film of magnesium bromide (0001) on indium(I) iodide (010), lattice match 2 by r2SCAN+rVV10 -> work of separation 0.215 J/m², shortest distance across 3.70 Å, interface dipole -0.140 eV
film of strontium fluoride (111) on iron diselenide (010), lattice match 2 by r2SCAN+rVV10 -> work of separation 0.436 J/m², shortest distance across 1.97 Å, interface dipole -1.13 eV
film of copper (111) on monoclinic gallium oxide (100) by r2SCAN+rVV10 (remark: this method failed a lab check: work of separation) -> work of separation 0.818 J/m²
Fm-3m BaSe(100) on Pm-3m CsPbF3(100), fit 3 by r2SCAN+rVV10 -> work of separation 0.483 J/m², shortest distance across 2.60 Å, interface dipole 1.34 eV
scandium oxide (110)–vanadium (110) interface by r2SCAN+rVV10 (remark: this method failed a lab check: a work of adhesion's change between two substrates) -> work of separation 2.00 J/m², work of adhesion (at most twice the metal's surface energy) 2.00 J/m², contact angle 108 degrees
film of strontium sulfide (100) on zinc telluride (100) by r2SCAN+rVV10 -> work of separation 0.690 J/m², shortest distance across 2.36 Å, interface dipole -1.72 eV
Fm-3m Rb2TeCl6(100) on 4H SiC(11-20) by r2SCAN+rVV10 -> work of separation 0.412 J/m², shortest distance across 2.22 Å, interface dipole -2.39 eV
film of rhombohedral alumina (0001) on magnesium chloride (0001) by r2SCAN+rVV10 -> work of separation 0.295 J/m², shortest distance across 2.72 Å, interface dipole 0.663 eV
film of sodium iodide (110) on osmium diantimonide (110) by r2SCAN+rVV10 -> work of separation 0.340 J/m², shortest distance across 3.07 Å, interface dipole -0.210 eV
Fm-3m KCl(100) on Fm-3m LaP(100), fit 2 by r2SCAN+rVV10 -> work of separation 0.273 J/m², shortest distance across 3.24 Å, interface dipole -0.660 eV
tetragonal zirconia-type zirconia (001)–titanium aluminide (101) interface by r2SCAN+rVV10 (remark: this method failed a lab check: a work of adhesion's change between two substrates) -> work of separation 1.98 J/m², work of adhesion (at most twice the metal's surface energy) 1.98 J/m², contact angle 91.8 degrees
Pm-3m TiIr3(110) on Cmcm NiB(111) by r2SCAN+rVV10 -> work of separation 4.56 J/m², shortest distance across 2.04 Å, contact potential -0.560 eV
Fm-3m SrTe(100) on I4/mmm Sr4As2O(001) by r2SCAN+rVV10 -> work of separation 0.978 J/m², shortest distance across 3.14 Å, interface dipole 0.735 eV
P63/mmc BN(0001) on P63mc CuI(0001)A by r2SCAN+rVV10 -> work of separation 0.278 J/m², shortest distance across 2.29 Å, interface dipole -0.874 eV
film of potassium magnesium fluoride (100) on gallium phosphide (100) by r2SCAN+rVV10 -> work of separation 0.664 J/m², shortest distance across 2.05 Å, interface dipole -0.587 eV
P63/mmc SrAgP(10-10) on R-3m NiCl2(0001) by r2SCAN+rVV10 -> work of separation 0.293 J/m², shortest distance across 2.90 Å, interface dipole -1.08 eV
film of silver (100) on hafnium silicate (110) by r2SCAN+rVV10 (remark: this method failed a lab check: work of separation) -> work of separation 0.559 J/m²
film of strontium telluride (100) on monoclinic hafnium oxide (11-1) by r2SCAN+rVV10 -> work of separation 0.624 J/m², shortest distance across 2.42 Å, interface dipole -0.376 eV
film of molybdenum (110) on hafnium (0001) by r2SCAN+rVV10 -> work of separation 4.75 J/m², shortest distance across 2.61 Å, contact potential -0.0121 eV
film of aluminum (100) on zinc aluminate (110), lattice match 4 by r2SCAN+rVV10 (remark: this method failed a lab check: work of separation) -> work of separation 1.38 J/m²
F-43m GaSb(110) on P21/c NdSe2(100) by r2SCAN+rVV10 -> work of separation 0.607 J/m², shortest distance across 2.63 Å, interface dipole -0.201 eV
film of hexagonal boron nitride (0001) on palladium thiophosphate (0001) by r2SCAN+rVV10 -> work of separation 0.134 J/m², shortest distance across 3.15 Å, interface dipole -0.0593 eV
film of aluminum nitride (11-20) on Y2MoO6 (010) by r2SCAN+rVV10 -> work of separation 2.87 J/m², shortest distance across 1.74 Å, interface dipole -0.251 eV
film of potassium chloride (110) on manganese telluride (10-10) by r2SCAN+rVV10 -> work of separation 0.164 J/m², shortest distance across 3.51 Å, interface dipole -0.187 eV